First-principles data

r²SCAN+SOC run on Na2Te in Fm-3m, cubic, p-type conduction finished: Seebeck coefficient at 300 K (doping 1e+18 per cm³) = 632 μV/K, Seebeck coefficient at 300 K (doping 1e+19 per cm³) = 434 μV/K, Seebeck coefficient at 300 K (doping 1e+20 per cm³) = 243 μV/K, Seebeck coefficient at 300 K (doping 1e+21 per cm³) = 94 μV/K